First-principles data

With rev-vdW-DF2 with HSE06 band edges, we obtain for a Sc dopant on an Al site in ordered AlSb0.5As0.5 (space group P-4m2, tetragonal) (ordered compound, μi set to the pure elements) (remark: not checked against measurements) a formation energy with the Fermi level at midgap of -0.24 eV and a preferred defect charge q with the electron chemical potential at mid-gap of 0.00 e. With harmonic transition-state theory on r2SCAN+rVV10//rev-vdW-DF2, we obtain for hydrogen transfer to the surface (CHC* → C2* + H*) on Si-terminated NbSi2(10-12) with an initial Si adatom density of 11.7 nm⁻² (supercell area of 1.53 nm²) (remark: the same calculation in rev-vdW-DF2 missed its lab check on clean surfaces' barriers; the surface itself rearranges; the layer rearranges into a lower form than its reference; the layer has a lower arrangement that the search missed; the barrier may be too high, as the path starts above the reactants' lowest state; a lower path, on which other bonds change too, may exist) a log10 of the reverse reaction rate per site in s⁻¹ at unit coverages and 300 °C of -1.9. Calculations on a 3-atom Zn cluster on Ru(0001) covered by a full monolayer of H in fcc hollow sites (lowest-energy structure lying parallel to the surface) with r2SCAN+rVV10 yield a shortest Zn-Zn bond length in the cluster of 2.50 angstrom, a nearest-neighbour distance to surface H of 2.00 angstrom, a cluster net charge from Bader analysis of 1.04 e, a Hirshfeld-partitioned net spin moment on the supported cluster of 0.0 μ_B and an adhesion energy relative to the free cluster frozen in its supported geometry (positive = bound) of 3.17 eV. With r2SCAN, we obtain for an O atom (bonded to 1 Ga and 2 Zn; to 1 Ga and 3 Zn without the defect; 3.38 Å from the defect) at an O vacancy holding two H (charge +2; as one H on metal and a hydroxyl; the missing O was bonded to 2 Ga and 1 Zn; nearest metals Ga at 1.7 Å, Ga at 1.9 Å, Zn at 2.3 Å, Zn at 2.7 Å and Ga at 3.4 Å) in amorphous Ga-Zn oxide (Ga:Zn = 1:1) (remark: such values missed their lab check; a learned potential made the glass) a ¹⁷O NMR quadrupolar coupling parameter C_Q of 4.68 MHz and a quadrupolar asymmetry of 0.38. With r2SCAN on r2SCAN+rVV10 geometries, we obtain for a surface N atom (bonded to 5 Ta, and to Mo of the adsorbate; 0.6 Å below the adsorbate-free surface's top heavy atom) beside reacted MoOCl4 (split into Cl4Mo (on N and Ta) and O (on Ta)) on distorted cubic TaN(100) without adsorbates (areal coverage of 0.65 per square nanometer) (remark: the thin slab distorts; the surface is metastable, as it has a lower form; other products may be lower) a ground-state partial charge on N from Bader analysis of -1.74 e and a N Bader charge (core-hole state, incl. hole charge) of -1.45 e. With r2SCAN+rVV10, we obtain for the reaction O-H* + O-SiH2Me* → (O)2SiHMe* + H2 (later ligand exchange; following O-H* + SiH3Me → O-SiH2Me* + H2; the grafted Si is bonded to one O of the surface) on amorphous SiO2 with a surface OH concentration of 4.1 per nm² (1.45 nm² supercell) (remark: one patch of a glass that a learned potential made) a d(H–H) at the TS (bond formed) of 1.08 angstrom, a TS distance between the Si and O atoms that become bonded of 1.84 angstrom, a TS distance between the H and O atoms that become bonded of 1.29 angstrom, a TS bond length of the shorter of the two O–H bonds that are cleaved of 1.13 angstrom, a R(O-H) in the transition-state geometry, longer of the two bonds broken of 1.14 angstrom and a TS bond length of the Si–H bond that is cleaved of 1.68 angstrom. Calculations on an Rh atom dissolved interstitially in amorphous Zn2SiO4 (total charge +1, sample mean over the set of cells) with DD-PBE0 on r2SCAN geometries (remark: not checked against measurements; a learned potential made the glass; a lower path may be missing) yield a ΔE‡ for 10 Å migration from the lowest-energy site of 2.78 eV. Calculations on the reaction Zn-O + H2 → Zn-H + H-O of one molecule with one Zn-O bond in Zn2SiO4 in non-crystalline form (site picked for a low product: 2.01 Å bond, attacked Zn coordinated by 5 O, leaving O coordinated by 1 Si and 2 Zn at 95°, 140° to the bond) with transition-state theory on r2SCAN+rVV10 (remark: not checked against measurements; a learned potential made the glass; other bonds change too; may be several orders of magnitude too high; the search is unsure in glasses with a metal; reducing the cations instead may be far more favourable; no tunnelling or back reaction) yield a log10(k/s⁻¹) at 25 °C, with the molecule already next to the bond of -7.3 and a log10 of the number of reactions per bond per second at 25 °C when equilibrated with the gas at 1 bar of -11.6. With r2SCAN, we obtain for HfN (space group Fm-3m, cubic) ((110)[1-10] shear loading, all other σij = 0) an effective elastic constant of the slowest sound wave at shear strain γ = 7% of 102.7 GPa. With HSE06, we obtain for substitutional Ga adjacent to a vacancy in Ge (at the measured lattice, charge -2, spin 1/2, about Cs symmetry, nucleus: Ge with 4 Ge at 2.45 to 2.52 Å, 2.52 Å from the atom with the most spin, mean of 2 alike) (remark: probably depends on the cell's size; sensitive to the k-mesh) a Voronoi atomic spin population ρ of 0.064 electrons, a PAW-sphere s spin population of the atom of 0.006 electrons, a l = 1 component of the spin population in the atom's PAW sphere of 0.031 electrons and a d-projected spin magnetization within the atom's PAW sphere of 0.002 electrons. With RPBE//rev-vdW-DF2, we obtain for the reaction Ru(acac)2* → Ru(acac)* + acac* on Al-terminated RuAl(100) precovered with 7.4 Al per nm² (1.61 nm² cell, acac: acetylacetonate) (remark: the surface itself rearranges) an activation barrier for the back reaction starting from separately adsorbed products of 1.58 eV. Calculations on substitutional vanadium in diamond (C) (charge -1, spin 1, about Td symmetry, nucleus: C with 4 C at 1.52 to 1.54 Å, 5.06 Å from the atom with the most spin, mean of 12 alike) with PBEsol on HSE06 geometries yield an isotropic ¹³C hyperfine coupling constant of 1.32 MHz, a ¹³C anisotropic hyperfine parameter b (A∥ = a + 2b) of 0.10 MHz and a Voronoi atomic spin population ρ of 0.001 electrons. Calculations on randomly distributed substitutional Sb on Si sites in NiSi (space group Pnma, orthorhombic) (Si-site fraction 6%, overall site fraction 3.1/100) with PBEsol yield a root-mean-square displacement of atoms from their ideal lattice positions of 0.08 angstrom and a largest principal lattice strain in any cell vs. the perfect crystal at the same volume (±2 points) of 1.5 %. Calculations on the reaction WF6* → WF5* + F* on Si-terminated tetragonal WSi2(112) precovered with 3.2 N(CH3)2 per nm² (1.24 nm² cell) with r2SCAN+rVV10//rev-vdW-DF2 (remark: the same calculation in rev-vdW-DF2 missed its lab check on clean surfaces' barriers; the clean surface's value is doubtful; it binds differently on the clean surface) yield a ΔEa,app (covered − clean), with gas-phase reference states of 0.29 eV. With r2SCAN+rVV10, we obtain for the band of the symmetric C-H stretch of CH2 bonded to C and N (2 modes per cell) at the reacting site before the step O-H* + O-SiH2(NEt2)* → (O)2SiH2* + HNEt2 (earlier: SiH2(NEt2)2 binds at O-H and loses NEt2 as HNEt2) on amorphous InGaZnO4 surface with 6.9 OH groups per nm² (1.2 nm² surface cell) (remark: not checked against measurements; one small patch, and a learned potential made the glass) an integrated IR absorption intensity per cell, polarised along the surface normal of 28 km/mol. Calculations on an O vacancy near the interface of Al2O3 on As-terminated In0.5Ga0.5As(001) (1.8 Å into the amorphous Al2O3 from interface 1, the upper As-terminated (001) face of In0.5Ga0.5As against Al2O3, total charge 0, reaction: the O vacancy + H2 → 2 H on its cations) with r2SCAN + transition-state theory with a kT/h prefactor (remark: one path at one site in one model; not checked against measurements) yield a common logarithm of the zero-point-corrected back-reaction rate in s⁻¹ at 125 °C of -10.0 and a common logarithm of the zero-point-corrected back-reaction rate in s⁻¹ at 400 °C of -0.4. Calculations on a Ga atom (bonded to 4 O at 1.81 to 1.83 Å) in amorphous oxide of In and Ga in the atomic ratio 2:1 (pristine, quenched model 3) with LAK on r2SCAN geometries (remark: such values missed their lab check; a learned potential made the glass) yield a C_Q(⁷¹Ga) of 17.8 MHz. With PW6B95-D3(BJ)//ωB97X-D3(BJ), we obtain for MoI4 + HN(CH3)2 → Mo(N(CH3)2)I3 + HI (protonolysis, gas phase) (remark: the same calculation in ωB97M-V missed its lab check on transition metals' reaction enthalpies) an enthalpy change of the reaction at 298 K of 27.3 kJ mol⁻¹. With HSE06 + transition-state theory with a kT/h prefactor, we obtain for O-vacancy defect near the interface of an amorphous ZrO2 film on amorphous Al2O3 (0.1 Å into the amorphous Al2O3 from interface 1, total charge +2, reaction: H in the O vacancy + H on a nearby anion → the vacancy + H2) (remark: one path at one site in one model; the vacancy has moved by the end; may include a change elsewhere in the stack; not checked against measurements) a common logarithm of the zero-point-corrected back-reaction rate in s⁻¹ at 125 °C of -1.5 and a common logarithm of the zero-point-corrected back-reaction rate in s⁻¹ at 400 °C of 4.6. With r2SCAN+rVV10, we obtain for a free-standing 5-cation-layer film of hexagonal P-3m1 La2O3 with (10-10) faces (Miller indices referred to a 3.9 × 3.9 × 6.1 Å cell, clean surface) (remark: not checked against measurements) a surface formation energy (mean of both faces) of 1.65 J/m^2, a ΔE vs. bulk hexagonal (P-3m1) of 492.1 meV per cation and an abs. face-to-face vacuum-level offset of 0.03 eV. Calculations on a Sc dopant on an In site in InAs (electrically neutral) with PBEsol (partly with r2SCAN force constants) + T-matrix (remark: not checked against measurements; the host's gap nearly or wholly closes in this functional) yield a lowest frequency of resonant phonon scattering, identified from phase shifts, sharp or broad of 2.2 THz. Calculations on H3PO4-induced splitting of Sc(OH)2(H2O)-OSc(OH)2(H2O) (Sc2O3 model cluster) at its Sc–O bond under aqueous conditions (3 additional explicit water molecules, 1 M etchant, pathway in which the metal first binds the incoming group) with LC-ωPBE-D3(BJ)/SMD//B3LYP-D4 (remark: this method missed its lab check; includes the metal's uptake of water; the metal may hold too few waters; forms with a further bridge, which can be much lower, were left out) yield a free energy of the second transition state (Sc–O bond breaking and hydrogen transfer) with respect to the isolated reactants at 25 °C of -110.3 kJ mol⁻¹. Calculations on vacancy-mediated migration of Ag in MoC (space group P-6m2, hexagonal) (on the Mo sublattice, in a pair with one Mo vacancy) with r2SCAN yield a silver Bader net charge in the minimum-energy state of 0.36 e, a magnetic moment of Ag in the lowest-energy state of 0 μ_B, a relaxation volume in the lowest-energy state of 1.7 Å³ and a shortest Ag–C interatomic distance in the most stable configuration of 2.22 angstrom. With RPBE at r2SCAN's lattice, we obtain for an Al dopant on an Y site adjacent to a N dopant on an O site in cubic Y2O3 (charge 0, C1 symmetry, local vibrational mode: the highest of 2) (remark: its lab check passed, but had no case like this; may lie within the host's longitudinal optical band) a harmonic wavenumber of 632 cm-1. With PBE0-D3(BJ)/SMD//B3LYP-D4, we obtain for the aqueous cleavage of the Si-Si bond of Si(OH)-Si at a corner of a ten-atom cage cut from silicon and capped with H, as on a (111) face (a cluster model of silicon) by F⁻ with NH4⁺ (reactants plus 3 explicit H2O, preformed etchant complex conc. 1 M, associative mechanism) (remark: this method missed its lab check; the change with temperature is unreliable) a log10(k_Eyring/s⁻¹) per bond at 80 °C with 1 mol/L pre-associated etchant of 1.0. With DD-r2SCAN, we obtain for Ga on the As site adjacent to a N dopant on an As site in GaAs (most stable geometry for each charge state) (remark: the spin is unsure) a relaxation volume ΔV_rel of the 0 charge state of -24.6 Å³, a (dE_f/dε_∥)_min over orientations, (001) biaxial strain, tension positive, q = 0 of 114 meV/%, a maximum dE_f/dε over defect orientations for biaxial tensile strain in the (001) plane, charge state 0 of 141 meV/%, a strain derivative of the defect formation energy for uniaxial stress along [110] (tensile strain positive), charge state 0, minimum over defect orientations of 31 meV/% and a dE_f/dε for uniaxial stress ∥ [110] (ε > 0 in tension, q = 0, max. over orientations) of 81 meV/%. Calculations on a freestanding 0.75-nm-thick (101)-oriented thin film of CuAl2 (space group I4/mcm, tetragonal) (12 atomic layers thick, terminated on each side by Al 0.34 Å above the next Cu plane before relaxation, ordered top-side O adsorption at 4.3×10¹⁴ atoms/cm²) with RPBE on rescaled r2SCAN geometries yield an electronic density of states D(EF) per atom of the conducting material of 0.264 states/(eV atom). With r2SCAN, we obtain for diffusion of oxygen atoms along the Σ9 coincidence-site-lattice symmetric tilt boundary (114)[1-10] in fcc gold (remark: this method missed its lab check) a segregation energy referenced to the solute's lowest-energy site in bulk Au (negative values favor segregation) of -0.44 eV. With r2SCAN+rVV10, we obtain for the reaction Si-Si + H2S → Si-SH + H-Si of one molecule with one Si-Si bond in hydrogenated amorphous SiC with 42 atomic percent hydrogen (simulated as Si40C44H60) (at one 2.39 Å bond picked for a low product, with the attacked Si bonded to 2 C and 2 Si, and the leaving Si to 1 H, 2 C and 1 Si at angles of 98°, 116° and 116° to the bond) (remark: this method missed its lab check on reaction energies; the glass is a bond-switching model) a reaction energy relative to the gas-phase molecule and the pristine glass (negative = exothermic) of -0.03 eV. With HSE06, we obtain for a Sc dopant on a Ta site in anosovite-type Ta3N5 (Wyckoff 4c, CN = 6 (N), d_avg = 2.08 Å, μi = μi(elemental phase)) (remark: a hybrid suits this metal reservoir poorly; not checked against measurements) a formation energy at the VBM for charge state +3 of -1.85 eV and a formation energy at the VBM for charge state +2 of -1.08 eV. With rev-vdW-DF2, we obtain for the band of the umbrella of CH3 bonded to Al (the higher in wavenumber of 2 such; 4 modes per cell) at the reacting site after the step O-SiMe3* + Al2Me6 → O-Al2Me5* + SiMe4 (earlier: SiMe3(NMe2) binds at O-H and loses NMe2 as HNMe2) on hydroxylated α-Al2O3(0001), with 15.3 bridging OH per nm² (1.4 nm² cell) (remark: such values missed their lab check in r2SCAN+rVV10; the product may have lower forms) an intensity-weighted average harmonic wavenumber of 1177 cm-1. With optB86b-vdW, we obtain for HfSSe (S/Hf/Se, bottom to top) atop monolayer ZrS2, AbC CaB stacking (stacking written from the bottom layer up, anion sites capitalized, lattice mismatch fully accommodated by strain) (remark: not checked against measurements; sensitive to the choice of valence shells) a relative energy with respect to AbC AbC stacking of 75.46 meV per unit cell and a spacing of the atomic planes bounding the van der Waals gap of 3.470 angstrom.